First-principles data

compound	space group	case	theory	remark	result	measured
rhombohedral ScTiO3	R-3c	-	GGA-PBEsol	-	density 4.378 g cm⁻³; average nearest-neighbour interatomic distance 2.001 angstrom; lattice parameter a 5.365 angstrom; cell length c 12.85 angstrom; ⟨d⟩ from the Ti site to its 6 NNs 1.994 angstrom	-
orthorhombic Hf3VSi8	C222	-	r²SCAN	-	density 7.428 g cm⁻³; average nearest-neighbour interatomic distance 2.564 angstrom; lattice parameter a 8.432 angstrom; unit cell dimension b 8.724 angstrom; cell length c 4.930 angstrom; ⟨d⟩ from the V site to its 10 NNs 2.698 angstrom	-
hcp Sn	P63/mmc	-	GGA-PBE	-	density 7.132 g cm⁻³; average nearest-neighbour interatomic distance 3.369 angstrom; lattice parameter a 3.419 angstrom; cell length c 5.461 angstrom; shortest interatomic distance involving Sn 3.369 angstrom	Sn (I41/amd): density = 7304 kg/m³ (293 K)
LiNi3Cu3Ge	Amm2	-	r²SCAN	-	density 8.210 g cm⁻³; average nearest-neighbour interatomic distance 2.482 angstrom; lattice parameter a 4.090 angstrom; unit cell dimension b 5.017 angstrom; cell length c 8.797 angstrom; ⟨d⟩ from the Ge site to its 12 NNs 2.523 angstrom	-
cubic V2HfSi	Fm-3m	uniaxially strained by +1% along [001]	GGA-PBEsol	doubtful	density 8.897 g cm⁻³; average nearest-neighbour interatomic distance 2.654 angstrom; shortest bond length from V to its first coordination sphere 2.654 angstrom; largest V–ligand distance in the first coordination shell 2.654 angstrom; average Poisson strain -0.453 %	-
tetragonal copper indium telluride (CuInTe2)	P-4m2	-	PBE+D3(BJ)	-	density 6.670 g cm⁻³; average nearest-neighbour interatomic distance 2.802 angstrom; lattice parameter a 4.282 angstrom; cell length c 5.887 angstrom; ⟨d⟩ from the In site to its 4 NNs 2.802 angstrom	CuInTe2 (chalcopyrite, I-42d): density = 6.1 g/cm³
cubic ordered Sn0.125Si0.875	P-43m	-	GGA-PBE	-	density 2.956 g cm⁻³; average nearest-neighbour interatomic distance 2.415 angstrom; lattice parameter a 5.616 angstrom; ⟨d⟩ from the Sn site to its 4 NNs 2.547 angstrom	-
V2ZrTiN4	Pmm2	-	GGA-PBEsol	-	density 6.427 g cm⁻³; average nearest-neighbour interatomic distance 2.066 angstrom; lattice parameter a 2.996 angstrom; unit cell dimension b 4.277 angstrom; cell length c 5.988 angstrom; ⟨d⟩ from the V site to its 6 NNs 2.098 angstrom	-
cubic potassium aluminate	-	-	GGA-PBE	-	density 2.481 g cm⁻³; average nearest-neighbour interatomic distance 2.146 angstrom; lattice parameter a 8.068 angstrom; ⟨d⟩ from the K site to its 20 NNs 3.404 angstrom	a = 7.8 Å (cubic, C9 type)
hexagonal ordered Ta0.5Nb0.5N	P-6	-	GGA-PBE	-	density 11.46 g cm⁻³; average nearest-neighbour interatomic distance 2.230 angstrom; lattice parameter a 5.120 angstrom; cell length c 5.782 angstrom	-
ZrSbS2	Pmm2	-	GGA-PBE	-	density 5.089 g cm⁻³; average nearest-neighbour interatomic distance 2.690 angstrom; lattice parameter a 3.298 angstrom; unit cell dimension b 3.457 angstrom	-
Sm3InN	Pm-3m	-0.75% uniaxial strain along [001]	GGA-PBE	-	density 7.700 g cm⁻³; average nearest-neighbour interatomic distance 2.703 angstrom; shortest bond length from In to its first coordination sphere 3.531 angstrom; largest In–ligand distance in the first coordination shell 3.547 angstrom; average Poisson strain 0.160 %	-